First-principles data

Compound & Space group & System & Functional & Ionization potential (IP) [eV] \\
\hline
NaBiSe₂(101̄4) surface & No. 166 & - & r²SCAN & 5.04 \\
Sc₂InS₄(201) surface & No. 12 & - & r²SCAN & 6.39 \\
Bi2SnTe4 & R-3m & (0001) surface & r2SCAN+rVV10 & 5.25 \\
tetragonal germanium disulfide(110) surface & No. 122 & - & r2SCAN+rVV10 & 6.19 \\